Task: estimate the r2SCAN result for Cu6Ag (space group I4/mmm).
Answer: mean Bader basin volume (Cu) 11.8 Å³ and mean Bader basin volume (Ag) 15.6 Å³